DFT results

[ωB97X-D3(BJ)] protonolysis reaction Al(OH)Cl2(g) + H2O(g) → Al(OH)2Cl(g) + HCl(g): d(Al–O) of the new bond in the first product = 1.68 Å, Mayer bond order between the newly bonded Al and O atoms in the first product = 1.26, Hirshfeld charge of Al in the first product = 0.67 e, length of the newly formed H–Cl bond in the second product = 1.28 Å, Mayer bond order of the second product's new hydrogen–chlorine bond = 0.99
[r²SCAN+rVV10] hydroxylated monoclinic ZrO2(-111), with 4.5 bridging OH per nm², N atom (bonded to 2 N, and to Zr of the surface) of intact adsorbed benzotriazole, coverage 0.75 per nm² (remark: at best metastable, as a reacted form is lower; a bond of the surface opens): minimum N–N bond length = 1.30 Å, longest N–N bond length = 1.33 Å, N–Zr bond length to the surface = 2.40 Å, vertical offset Δz from the highest non-H atom of the pre-adsorption surface = 1.1 Å